SrSc7As4S4 [Cmmm] | DFT-r2SCAN | net magnetization: 0.00 Bohr magnetons per atom
CrPO4 [C2/m] | DFT-r2SCAN | net magnetization: 0.00 Bohr magnetons per atom
CuHg2GaS4 [I-4] | DFT-r2SCAN | net magnetization: 0.00 Bohr magnetons per atom
Be2SmSi2 [I4/mmm] | DFT-r2SCAN (remark: 4f moments left out) | net magnetization: 0.00 Bohr magnetons per atom
Bi2Ca4O9 [P-3c1] | DFT-r2SCAN | net magnetization: 0.00 Bohr magnetons per atom
In3ScTl4Se8 [R-3m] | r²SCAN+rVV10 | net magnetization: 0.00 Bohr magnetons per atom
AuCa2As [P21/m] | DFT-r2SCAN | net magnetization: 0.00 Bohr magnetons per atom
InTa3C2 [P63/mmc] | r²SCAN+rVV10 | net magnetization: 0.00 Bohr magnetons per atom